{"formula": "C diffusion along the coincidence interface of Cu(111) with β-Si3N4(0001)", "case": "matched at 9:1 surface cells, rotated by 0°, Si3N4 strained by -0.3% and -0.3%", "xc": "RPBE", "remark": "the same calculation in r2SCAN missed its lab check; an idealized interface", "energy of substitutional C above the most favourable C configuration there [eV]": 0.50, "relative energy of interstitial C, referenced to the most stable C state there [eV]": 0.00}
{"formula": "C diffusion along the coincidence interface of Rh(111) with TiN(001)", "case": "periodic interface cell with 16:11 surface cells, 4.3° between the lattices, TiN strain 2.4% × -0.8%", "xc": "RPBE", "remark": "the same calculation in r2SCAN missed its lab check; an idealized interface", "energy of substitutional C above the most favourable C configuration there [eV]": 1.12, "relative energy of interstitial C, referenced to the most stable C state there [eV]": 0.00}
{"formula": "diffusion of C in bulk bcc Ta", "xc": "PBEsol", "remark": "the same calculation in r2SCAN missed its lab check", "energy of substitutional C above the most favourable C configuration there [eV]": 3.04, "relative energy of interstitial C, referenced to the most stable C state there [eV]": 0.00}
{"formula": "C diffusion along the Σ19 (116)[1-10] symmetric tilt grain boundary in bcc Mo", "xc": "PBEsol", "remark": "the same calculation in r2SCAN missed its lab check", "energy of substitutional C above the most favourable C configuration there [eV]": 1.23, "relative energy of interstitial C, referenced to the most stable C state there [eV]": 0.00}
{"formula": "C diffusion along the coherent interface of Ir(111) with Ru(0001)", "case": "commensurate 1:1 supercell, rotated 0°, with Ru strained 0.5%/0.5%", "xc": "r2SCAN", "remark": "this method missed its lab check; an idealized interface", "energy of substitutional C above the most favourable C configuration there [eV]": 1.91, "relative energy of interstitial C, referenced to the most stable C state there [eV]": 0.00}
{"formula": "C diffusion in fcc Ir (bulk)", "xc": "RPBE", "remark": "the same calculation in r2SCAN missed its lab check", "energy of substitutional C above the most favourable C configuration there [eV]": 0.58, "relative energy of interstitial C, referenced to the most stable C state there [eV]": 0.00}